Simulation summary

W4Mo (I4/m); DFT-r2SCAN; formation energy 0.00 eV/atom